| formula | space group | method | clamped-ion permittivity ε∞ computed with the r2SCAN functional |
|---|---|---|---|
| Li₂GeO₃ | Cmc2₁ | r2SCAN | 2.86 |
| RbCO | I4/mmm | r2SCAN | 2.67 |
| MgCd2S3 | Cmc21 | r2SCAN | 4.74 |
| InAsO₃ | R3m | r2SCAN | 3.54 |
| CdInAsS | R3m | r2SCAN | 8.55 |
| ScInTe₃ | R3m | r2SCAN | 9.15 |
| Cd₅OS₄ | I4̄ | r2SCAN | 5.71 |
| weberite Pb₂Sb₂O₇ | Ima2 | r2SCAN | 4.97 |